compound, symmetry, theory, result
Co7Ir, Fm-3m, DFT-PBE, largest atomic moment 1.91 μB; magnetisation 1.53 T; size of the spin polarisation at Fermi level 58 %; lead of parallel spins over the best other order 56 meV per magnetic atom
Rb₂FeF₄, I4/mmm, DFT-PBEsol, largest atomic moment 3.27 μB; magnetisation 0.00 T